[r2SCAN+SOC] TiSi2-type TiGe₂, (001) in-plane biaxial strain of -1%: near-Fermi-level density of states (DOS, window half-width ≈ 0.2 eV) = 0.338 states/eV per atom, strain energy per atom = 2.268 meV per atom, ⟨σ∥⟩ (tension positive) = -2.313 GPa
[HSE06] ZrGeSb [P4/nmm, No. 129]: near-Fermi-level density of states (DOS, window half-width ≈ 0.2 eV) = 0.287 states/eV per atom
[HSE06] ZrNbMoRu [F4̄3m, No. 216]: near-Fermi-level density of states (DOS, window half-width ≈ 0.2 eV) = 0.686 states/eV per atom, average band velocity magnitude at EF = 4.782 10⁵ m/s, Hill-averaged shear modulus GH = 92.79 GPa, VRH Young's modulus = 243.2 GPa, elastic stiffness constant C11 = 414.9 GPa, elastic stiffness constant C12 = 113.9 GPa
[LDA] HfAgPtPd [Pmmm, No. 47]: near-Fermi-level density of states (DOS, window half-width ≈ 0.2 eV) = 0.838 states/eV per atom, average band velocity magnitude at EF = 3.231 10⁵ m/s
[vdW-DF-cx] AlZn₃ [R3̄m, No. 166]: near-Fermi-level density of states (DOS, window half-width ≈ 0.2 eV) = 0.290 states/eV per atom, average band velocity magnitude at EF = 13.74 10⁵ m/s
[optB88-vdW] Ti₂W₃N₅ [P6̄m2, No. 187]: near-Fermi-level density of states (DOS, window half-width ≈ 0.2 eV) = 0.305 states/eV per atom
[PBEsol] HfNi₂Si₂ [I4/mmm, No. 139]: near-Fermi-level density of states (DOS, window half-width ≈ 0.2 eV) = 0.528 states/eV per atom, direction-averaged ωp = 5.384 eV, ωp (basal plane) = 4.690 eV, c-axis Drude plasma frequency = 6.556 eV, ⟨ρλ⟩ (orientational average) = 9.669 10⁻¹⁶ Ω m², basal-plane resistivity scaling figure of merit (ρ0λ) = 11.80 10⁻¹⁶ Ω m²
[AM05] ZrV₂C₂ [R3̄m, No. 166]: near-Fermi-level density of states (DOS, window half-width ≈ 0.2 eV) = 0.425 states/eV per atom
[HISS] La2Au4ZnGaIn2 [C222]: near-Fermi-level density of states (DOS, window half-width ≈ 0.2 eV) = 0.476 states/eV per atom
[LAK] rock-salt TaC, uniaxially strained by +1.5% along [111]: near-Fermi-level density of states (DOS, window half-width ≈ 0.2 eV) = 0.300 states/eV per atom, average band velocity magnitude at EF = 10.04 10⁵ m/s, strain energy per atom = 3.461 meV per atom, stress along the uniaxial loading direction (positive for tension) = 6.706 GPa
[r2SCAN+D3(BJ)] Sn2Ge4SiC [Fmm2], +2.4% uniaxial strain along [001], other dimensions held: near-Fermi-level density of states (DOS, window half-width ≈ 0.2 eV) = 0.035 states/eV per atom
[r2SCAN] TaIrCo₄ [F4̄3m, No. 216]: near-Fermi-level density of states (DOS, window half-width ≈ 0.2 eV) = 0.931 states/eV per atom, near-EF spin polarization = -57.93 %, maximum site-projected spin moment = 1.928 Bohr magnetons
[MS2] FeMo₂Mn [F4̄3m, No. 216] (remark: doubtful): near-Fermi-level density of states (DOS, window half-width ≈ 0.2 eV) = 0.946 states/eV per atom, average band velocity magnitude at EF = 2.527 10⁵ m/s, near-EF spin polarization = 57.63 %, maximum site-projected spin moment = 2.849 Bohr magnetons
[PBEsol] VPd₇ [I4/mmm, No. 139], uniaxially strained by +2% along [110]: near-Fermi-level density of states (DOS, window half-width ≈ 0.2 eV) = 1.006 states/eV per atom, strain energy per atom = 3.698 meV per atom, stress along the uniaxial loading direction (positive for tension) = 4.051 GPa
[HSE06] HfNi6Al [P-6m2]: near-Fermi-level density of states (DOS, window half-width ≈ 0.2 eV) = 0.225 states/eV per atom
[vdW-DF-cx] ordered Sn₀.₃Si₀.₇ [I4̄m2, No. 119], uniaxially strained by +3% along [110] (remark: doubtful: the average over energy may be far from the value at the Fermi level itself, and can even change the other way): near-Fermi-level density of states (DOS, window half-width ≈ 0.2 eV) = 0.137 states/eV per atom